First-principles data

| crystal | system | theory | remark | result |
|---|---|---|---|---|
| α-cristobalite SiO2(101) with 2.4 OSiMe3 and 2.4 OH per nm² | O atom (in OH; bonded to H, and to Si of the surface; donating an H bond to O) of reacted H2O2 (split into CH4O (with CH3 from the slab, with no bond to the surface) and OH (on Si)), coverage 0.61 per nm² | r²SCAN on r²SCAN+rVV10 geometries | one of several forms of this termination; other products may be lower | net Bader charge of the oxygen atom in the ground state -1.53 e; q_Bader(O) with the core hole (hole charge included) -0.88 e; number of electrons gained by the adsorbate on core-hole formation from Bader analysis, which overestimates the charge transfer 0.23 |
| hydroxylated monoclinic HfO2(-111), with 2.3 terminal OH and 2.3 bridging OH per nm² | surface O atom (bonded to H and 2 Hf, and to Hf of the adsorbate; donating an H bond to O; 0.5 Å below the adsorbate-free surface's top heavy atom) beside intact adsorbed Hf(MeCp)2Me(OMe), coverage 0.76 per nm² | r²SCAN on r²SCAN+rVV10 geometries | - | net Bader charge of the oxygen atom in the ground state -1.37 e; q_Bader(O) with the core hole (hole charge included) -0.85 e |
| bare α-Al2O3 (0001) substrate | surface O atom (bonded to 3 Al, and to W of the adsorbate; 0.1 Å above the adsorbate-free surface's top heavy atom) beside intact adsorbed W(NtBu)2(NMe2)2, 0.73 nm⁻² coverage | r²SCAN on r²SCAN+rVV10 geometries | - | net Bader charge of the oxygen atom in the ground state -1.59 e; q_Bader(O) with the core hole (hole charge included) -0.94 e |